Simulation summary

| compound | symmetry | case | theory | remark | result |
|---|---|---|---|---|---|
| α-cristobalite SiO2(101) with 4.9 single silanols per nm² | - | band of the O-H stretch of OH bonded to Si (one mode per cell) at the reacting site before the step Ta-O-H* + HfCl4 → Ta-O-HfCl3* + HCl (earlier: TaCl5 binds at O-H and loses Cl as HCl, then H2O replaces the grafted group's Cl with OH, releasing HCl (four times)), 1.6 nm² cell | r²SCAN+rVV10 | not checked against measurements | surface-normal component of the infrared intensity per cell 4.5 km/mol |
| pristine molybdenum (110) substrate | - | W atom (in C10H24N3W; bonded to 3 N, and to Mo of the surface) of reacted W(NtBu)2(NMe2)2 (split into C10H24N3W (on Mo) and C2H6N (on Mo)), coverage 0.65 × 10¹⁴ cm⁻² | r²SCAN+rVV10 | other products may be lower | smallest bonded W–N distance 1.92 Å; largest bond length d(W–N) 1.97 Å; distance from adsorbate W to the bonded surface Mo atom 2.50 Å; perpendicular height above the outermost heavy atom of the adsorbate-free substrate 2.2 Å |
| zinc blende gallium phosphide | #216 | pair made of a substitutional Te impurity at the P site and the P vacancy, charge +1, spin 1/2, about C1 symmetry, nucleus: Te with 4 Ga at 2.62 to 2.89 Å, part of the defect, 4.24 Å from the atom with the most spin | HSE | this charge is never the stable one; the isotropic part lacks core polarization; in a test radical the isotropic part was over 25% off the all-electron value | tellurium-125 principal hyperfine constant smallest in magnitude -124 MHz; second-largest-magnitude principal hyperfine constant of ¹²⁵Te -126 MHz; ¹²⁵Te hyperfine coupling, principal component largest in absolute value -167 MHz |
| HZO | #7 | pair made of a substitutional Y impurity at the Zr site and the O vacancy, at an O site coordinated by 1 Hf and 2 Zr (mean distance 2.11 Å), magnetic moment 1 μB in charge state -2 and 0 μB in charge state -3 | HSE | one charge is never the lowest (negative U); the pair isn't bound at some charges; the host also self-traps holes; such energies were too low in their lab check | vertical PL energy, valence band hole captured by the defect at q = -3 4.33 eV |
| O interstitial near the amorphous HfO2/monolayer MoS2 interface | - | 0.1 Å into the monolayer MoS2 from interface 1, bonded to 1 S at charge 0, bonded to 1 H + 1 Hf at charge -2 | r²SCAN+rVV10 | one site in one model; the defect moves or rebonds away from this site; the same calculation in HSE06 missed its lab check | U_eff = E(q+1) + E(q−1) − 2E(q) at q = -1 -1.13 eV |
| reaction MoP* → Mo* + P* on Mo/N-terminated β-Mo2N(001) | - | - | RPBE//rev-vdW-DF2 | - | transition-state energy relative to the adsorbed reactant 0.56 eV |
| LaF3(0001) facet | - | ligand transfer F* + BF2Cl → Cl* + BF3, which hands Cl to a top La atom (originally bonded to 9 F), 1.33 nm² surface cell | transition-state theory on ωB97M-V//r²SCAN+rVV10 | r2SCAN+rVV10 missed its lab check on barriers; a higher saddle may lie on the way; a lower path may exist; the products lie above the transition state | log10 of the unimolecular rate constant in s⁻¹ at 150 °C, adsorbed state to transition state 9.8; log10 of the unimolecular rate constant in s⁻¹ at 250 °C, adsorbed state to transition state 10.5; log10 of the unimolecular rate constant in s⁻¹ at 350 °C, adsorbed state to transition state 11.0 |
| CuAl2 | I4/mcm | interstitial H next to a vacancy of Al | RPBE + defect scattering theory | not checked against measurements | orientationally averaged specific residual resistivity (dilute limit) 7.38 μΩ cm per at.% |
| bare TiSi2 (001) substrate (C54 phase) | - | surface Ti atom (bonded to 8 Si, and to Cl and Mo of the adsorbate; level with the adsorbate-free surface's top heavy atom; one of 2 alike) beside reacted MoCl5 (split into Cl3Mo (on Si and Ti) and 2 × Cl (on Ti)), coverage 0.64 × 10¹⁴ cm⁻² | RPBE ΔSCF on r²SCAN+rVV10 geometries | its lab check passed, but had no case like this; the thin slab distorts; the surface is metastable, as it has a lower form; may be in another magnetic state; its calibration, in a metal, may not carry over; other products may be lower; may include a change of magnetic state | EB(Ti 2p3/2) (EF = 0, calibrated to one experimental line) 453.88 eV |
| IGZO | #10 | pair made of a substitutional Si impurity at the Ga site and the Ga vacancy, ordered cation arrangement, net magnetization 1 μB (q = -1), 0 μB (q = -2), local-minimum rather than ground-state structure for q = -1 | DD-r²SCAN + one-dimensional multiphonon theory with HSE06 coupling | one charge is never the lowest (negative U); such values missed their lab check badly, and real capture can be far faster | electron-capture cross section of the -1 charge state at 300 K, direct multiphonon process 1.8e-18 cm² |
| aqueous cleavage of the In-O bond of In(OH)2(H2O)-OSn(OH)3 (a cluster model of an oxide of In, Ga, Zn or Sn, such as IGZO or ITO) by water | - | hydrolytic cleavage in neat water with 3 additional explicit waters | ωB97M-V/C-PCM//B3LYP-D4 | this method missed its lab check; the metal has fewer neighbors than in many solids, so may react far more easily than its film; the metal may hold too few waters; ωB97M-V's barriers on metals are below measured ones; forms with a further bridge, which can be much lower, were left out | Gibbs energy of activation at 25 °C taken as the largest increase from the reactants or any preceding minimum 41.6 kJ mol⁻¹; log10 k (Eyring, per bond, k in s⁻¹, 25 °C, pure water) 5.5 |
| tungsten diselenide | - | knocked-on tungsten atom, 2H stacking, PKA with 6 bonded Se, 150-atom cell, 0 K, lattice from r2SCAN+rVV10, launched along [-1 0.52 0.48 0.11] (36° from a bonded neighbour), path 0.9 Å from the W atom 3.2 Å in front, one trajectory with 51.4 eV recoil energy | r²SCAN molecular dynamics | - | PKA kinetic energy at t = 1058.43 fs 0.08 eV |